First-principles data

[RPA+rSE@PBEsol//r2SCAN+rVV10] HNMe2 adsorbed on amorphous SiO2 with 4.1 OH per nm², non-dissociative adsorption, θ = 0.69 nm⁻² (remark: the same calculation in CCSD(T)-corrected RPA+rSE missed its lab check; one small patch, and a learned potential made the glass; the surface is metastable, as it has a lower form; at best metastable, as a reacted form is lower in r2SCAN+rVV10): E_slab+ads − E_slab − E_ads,free = -0.93 eV
[ωB97M-V//r2SCAN+rVV10] C2H6 on Si(110) terminated by one H atom per surface Si atom, non-dissociative adsorption, θ = 0.80 nm⁻² (remark: not checked against measurements): E_slab+ads − E_slab − E_ads,free = -0.21 eV